First-principles data

Crystal & Case & Theory & Remark & Passivation reaction energy (negative if exothermic) exchanging atoms with trigonal Se and N2 molecules (Fermi level at mid-gap of GaN) [eV] \\
\hline
Se replacing a dangling-bond N atom whose three back-bonds go to Ga, near the Al$_2$SiO$_5$/GaN(0001) interface & in the GaN, 1.2 Å away from interface 2 with Al$_2$SiO$_5$, nitrogen face (000-1) & HSE06 & one site in one model; includes a wider rearrangement of the stack; not checked against measurements & -1.33 \\